* NaCl-type titanium monosulphide: r2SCAN meta-GGA (remark: doubtful: it includes the strain energy of another functional's geometry) energy relative to the R-3m structure 138.3 meV/atom
* WMoO6, two-dimensional structure, in-plane εxx = εyy = +1.5%: HSE06 hybrid DFT calculated band gap 1.02 eV
* MgSn3O4 [Cm, #8]: MACE-MPA-0 (machine-learned potential) (remark: doubtful: it includes the strain energy of another functional's geometry) energy of formation -1.53 eV/atom
* Ta3Si5 [P4/mmm], on the lattice of Ta3Ge5: r2SCAN meta-GGA mean distance to the nearest neighbour 2.813 Å, mean distance from the Si site to its 12 nearest neighbours 2.887 Å
* Al3B5As8 [P3m1, #156]: PBE+D3(BJ) volume 16.4 Å³/atom
* CaCd2As2 [P-3m1, #164], in the CaCd2P2 lattice: DFT (PBEsol) elastic constant C33 113.8 GPa, elastic constant C44 36.15 GPa, Poisson's ratio (Hill average) 0.297, longitudinal speed of sound in a polycrystal 4.515 km/s, transverse speed of sound in a polycrystal 2.426 km/s, elastic Debye temperature 289.4 K
* MoSSe [P-6m2, #187], +1% equibiaxial strain in (0001): MACE-MPA-0+D3(BJ) (machine-learned potential) lowest optical phonon at the zone centre (negative if imaginary) 21.37 cm⁻¹
* In3Al2GaSe6, sheet, +1.5% biaxial strain in its plane: PET-MAD-S 1.6+D3(BJ) (machine-learned potential) energy relative to the unstrained cell 3.786 meV/atom, mean in-plane stress, positive in tension 1.198 N/m
* diindium trioxide (In2O3) [R-3, #148]: WC (remark: doubtful: it includes the strain energy of another functional's geometry) energy relative to the R-3c structure 64.80 meV/atom
* HfSn3O8 [P2/m, #10], +1.2% equibiaxial strain in (001): DFT (PBE) calculated smallest direct gap 0.986 eV
* HgZnSe2 [P63mc, #186], P3m1 configuration, 50% heteroatomic pairs: DFT (PBEsol) energy relative to the P3m1 order with 25% unlike pairs 1.014 meV/atom
* indium(II) sulfide (InS), two-dimensional structure, in the InSe lattice: DFT (PBE) (remark: doubtful) mean electron mass 0.46 m_e